We ran BEEF-vdW on rescaled rev-vdW-DF2 geometries on As in place of one W atom 3.1 Å below the Si-terminated tetragonal WSi2(112) surface (As relaxes off the site) (remark: the same calculation in rev-vdW-DF2 missed its lab check on pure metals; metastable, as a structure with a displaced host atom lies lower) and found that its ΔE for host + AsH3(g) → host with As in place of one W + 3/2 H2(g) + W(s) is 3.00 eV and its solute segregation energy (zero at the corresponding site 5.1 Å deep, negative where this site is more stable) is -0.70 eV.
When the P_Ir defect 4.4 Å below the Ir(111) surface is calculated with RPBE on rescaled rev-vdW-DF2 geometries (remark: the same calculation in rev-vdW-DF2 missed its lab check on pure metals), the ΔE for host + PH3(g) → host with P in place of one Ir + 3/2 H2(g) + Ir(s) is 1.45 eV.
When Zn in place of one Co atom 0.2 Å below the Al/Co-terminated CoAl(110) surface is calculated with r2SCAN+rVV10 on rescaled rev-vdW-DF2 geometries (remark: the same calculation in rev-vdW-DF2 missed its lab check on pure metals; the slab may have a lower magnetic state), the energy to replace one cobalt atom with zinc, using solid zinc and ferromagnetic solid cobalt as reservoirs is -0.21 eV and the solute segregation energy (zero at the corresponding site 4.1 Å deep, negative where this site is more stable) is -1.89 eV.
When F in place of one Ti atom in the top plane of the Si/Ti-terminated C54-TiSi2(131) surface (unit cell with a < b < c, F leaves the site during geometry optimization) is calculated with r2SCAN+rVV10 on rescaled rev-vdW-DF2 geometries (remark: the same calculation in rev-vdW-DF2 missed its lab check on pure metals; metastable, as the impurity lies lower away from the site), the incorporation energy of F in place of Ti (F supplied by gaseous HF minus ½ H2, displaced atom going to crystalline Ti) is 0.67 eV.
We ran BEEF-vdW on rescaled rev-vdW-DF2 geometries on N-substituted PtSi(011) (Si-terminated, one Si → N, site depth 5.1 Å) (b < a < c setting, N relaxes off-site) (remark: the same calculation in rev-vdW-DF2 missed its lab check on pure metals; a whole plane shifted sideways, so it may depend on the slab's size) and found that its ΔE for host + NH3(g) → host with N in place of one Si + 3/2 H2(g) + Si(s) is 3.14 eV.
We ran RPBE on rescaled rev-vdW-DF2 geometries on the Hf_Nb defect 4.6 Å below the Nb(110) surface (remark: the same calculation in rev-vdW-DF2 missed its lab check on pure metals) and found that its energy to replace one niobium atom with hafnium using the elemental solids as reservoirs is 0.26 eV.
We ran rev-vdW-DF2 on the γ-TiAl(110) slab with one Ga-for-Al substitution 2.7 Å from its Al-terminated surface (indices given with respect to the four-atom unit cell) (remark: this method missed its lab check on pure metals) and found that its ΔE for host + GaH3(g) → host with Ga in place of one Al + 3/2 H2(g) + Al(s) is -1.63 eV and its solute segregation energy (zero at the corresponding site 5.5 Å deep, negative where this site is more stable) is 0.02 eV.
We ran BEEF-vdW on rescaled rev-vdW-DF2 geometries on Ge in place of one Ni atom 0.5 Å below the Ni/Si-terminated NiSi(111) surface (axes b < a < c) (remark: the same calculation in rev-vdW-DF2 missed its lab check on pure metals; a host atom moved far off its site) and found that its energy to replace one nickel atom with germanium, using solid germanium and ferromagnetic solid nickel as reservoirs is 0.80 eV and its solute segregation energy (zero at the corresponding site 4.0 Å deep, negative where this site is more stable) is -2.12 eV.
We ran r2SCAN+rVV10 on rescaled rev-vdW-DF2 geometries on W in place of one Mo atom 2.4 Å below the Si-terminated Mo3Si(110) surface (remark: the same calculation in rev-vdW-DF2 missed its lab check on pure metals) and found that its energy to replace one molybdenum atom with tungsten using the elemental solids as reservoirs is 0.31 eV and its solute segregation energy (zero at the corresponding site 4.1 Å deep, negative where this site is more stable) is -0.06 eV.
When an Rh atom occupying an Ta site in amorphous TaC (arithmetic mean over sites) is calculated with r²SCAN (remark: not checked against measurements; a learned potential made the glass), the E_sub (vs. bulk Rh and bulk Ta) is 1.59 eV.
We ran rev-vdW-DF2 on Pt in place of one Si atom 5.6 Å below the Si-terminated ZrSi2(021) surface (axes c < a < b) (remark: this method missed its lab check on pure metals) and found that its energy to replace one silicon atom with platinum using the elemental solids as reservoirs is 0.40 eV.
When one zirconium atom incorporated on the ruthenium sublattice of RuAl at 4.3 Å below the aluminum-terminated (100) face is calculated with r2SCAN+rVV10 on rescaled rev-vdW-DF2 geometries (remark: the same calculation in rev-vdW-DF2 missed its lab check on pure metals), the energy to replace one ruthenium atom with zirconium using the elemental solids as reservoirs is 0.26 eV.
When As-substituted IrSi(011) (Si-terminated, one Si → As, site depth 1.5 Å) (axes chosen so that b < a < c) is calculated with r2SCAN+rVV10 on rescaled rev-vdW-DF2 geometries (remark: the same calculation in rev-vdW-DF2 missed its lab check on pure metals), the ΔE for host + AsH3(g) → host with As in place of one Si + 3/2 H2(g) + Si(s) is 0.29 eV.
We ran r2SCAN+rVV10 on rescaled rev-vdW-DF2 geometries on Ni-terminated δ-Ni2Si(100) with Ta substituted for one Ni atom 4.4 Å below the surface (axes chosen so that b < a < c) (remark: the same calculation in rev-vdW-DF2 missed its lab check on pure metals; the clean slab may be magnetic; run without spin, though it may be magnetic) and found that its energy to replace one nickel atom with tantalum, using solid tantalum and ferromagnetic solid nickel as reservoirs is 1.16 eV.
We ran BEEF-vdW on rescaled rev-vdW-DF2 geometries on Ti in place of one Co atom in the top plane of the ferromagnetic Co(0001) surface (remark: the same calculation in rev-vdW-DF2 missed its lab check on pure metals) and found that its energy to replace one cobalt atom with titanium, using solid titanium and ferromagnetic solid cobalt as reservoirs is -0.61 eV and its solute segregation energy (zero at the corresponding site 4.0 Å deep, negative where this site is more stable) is -0.10 eV.
When the Ru_Cu defect 5.4 Å below the Cu(100) surface is calculated with BEEF-vdW on rescaled rev-vdW-DF2 geometries (remark: the same calculation in rev-vdW-DF2 missed its lab check on pure metals), the energy to replace one copper atom with ruthenium using the elemental solids as reservoirs is 0.91 eV.